Computed values

Calculations on MgGeAs2 (I-42d) with HSE06 yield a calculated energy gap of 1.51 eV.
With r2SCAN, we obtain for the (130) facet of TiV2C3 (Immm) a vacuum work function of 4.05 eV.
Calculations on Ag2BeSiS4 (I-42m) (temperature: 300) with Boltzmann equation in PET-MAD, on a structure that the potential relaxed and DFT didn't yield a mean LTC at 300 K (phonon Boltzmann equation, machine-learned force field) of 2.43 W m⁻¹ K⁻¹, a highest principal lattice thermal conductivity at 300 K from the Peierls–Boltzmann equation with a machine-learned force field of 3.06 W m⁻¹ K⁻¹, a smallest principal value of the MLIP-based BTE lattice thermal conductivity tensor at 300 K of 1.17 W m⁻¹ K⁻¹, a max-to-min anisotropy ratio of the phonon thermal conductivity at 300 K from BTE calculations with a machine-learned force field of 2.61, a κL,avg (300 K, isotopically pure, BTE, MLIP) of 2.44 W m⁻¹ K⁻¹ and an average phonon linewidth-to-frequency ratio at 300 K from the Boltzmann transport equation with a machine-learned interatomic potential of 6.63 %.
With r2SCAN+U, we obtain for β-NiB4O7 a heat of formation of -2.41 eV per atom.
With the RPA on the spins' coupling (on r2SCAN+U's orbitals), we obtain for Ca3VO4 (Pm-3m) a RPA energy difference ΔE = E(AFM) − E(FM) of -49 meV per magnetic atom and an exchange coupling J through a single anion (RPA) of -8.1 meV.
With Boltzmann equation in PET-MAD, on a structure that the potential relaxed and DFT didn't, we obtain for Cs3CdGaSe4 (P212121) (temperature: 300) a mean LTC at 300 K (phonon Boltzmann equation, machine-learned force field) of 0.22 W m⁻¹ K⁻¹, a highest principal lattice thermal conductivity at 300 K from the Peierls–Boltzmann equation with a machine-learned force field of 0.32 W m⁻¹ K⁻¹, a smallest principal value of the MLIP-based BTE lattice thermal conductivity tensor at 300 K of 0.16 W m⁻¹ K⁻¹, a max-to-min anisotropy ratio of the phonon thermal conductivity at 300 K from BTE calculations with a machine-learned force field of 1.94, a κL,avg (300 K, isotopically pure, BTE, MLIP) of 0.22 W m⁻¹ K⁻¹ and an average phonon linewidth-to-frequency ratio at 300 K from the Boltzmann transport equation with a machine-learned interatomic potential of 7.20 %.
With HSE06, we obtain for BeAl2Se4 (I-42m) a calculated minimum direct energy gap of 3.36 eV.
With r2SCAN+U, we obtain for AlWO4 (Pmn21) a heat of formation of -2.55 eV per atom.
With r2SCAN, from the optical spectrum, we obtain for MgReC2 (P63/mmc) (wavelength: 633, thickness: 10) a plasma frequency of the conduction electrons of 4.07 eV.
Calculations on K4TeO5 (I4) with r2SCAN yield a bulk modulus B0 of 29 GPa.
With r2SCAN, we obtain for InMo3S3 (P63/m) a net spin moment of 0.00 Bohr magnetons per atom.
With r2SCAN, we obtain for NbGe2 (P6222) (spin-orbit: if heavy) a r2SCAN resistivity of a square wire of width 8 nm at 300 K, including any spin-orbit correction of 58.2 micro-ohm cm.
With Boltzmann equation in the hybrid HSE06, we obtain for RaNiO3 (P63/mmc) (temperature: 300) an average lattice thermal conductivity at 300 K from the Boltzmann transport equation (HSE06) of 20.78 W m⁻¹ K⁻¹, a LTC in the most thermally resistive direction at 300 K from the phonon Boltzmann equation at the HSE06 level of 1.75 W m⁻¹ K⁻¹, a ratio of κL along the most conductive direction to that along the least conductive at 300 K (Boltzmann transport, HSE06) of 33.70, an average fractional linewidth Γ/ω at T = 300 K from the HSE06 phonon BTE of 1.90 % and a relative coherence contribution to the lattice thermal conductivity at 300 K (BTE, HSE06) of 1.17 %.
With r2SCAN, we obtain for Zn2HfTiN4 (Pm) a net spin moment of 0.00 Bohr magnetons per atom.
With PBEsol, we obtain for Y4SiSe3 (R-3m) a bulk modulus B0 of 78 GPa.
With GW (G0W0 from r2SCAN), we obtain for SnSiSe4 (I-4) (start: r²SCAN) a calculated energy gap of 2.98 eV.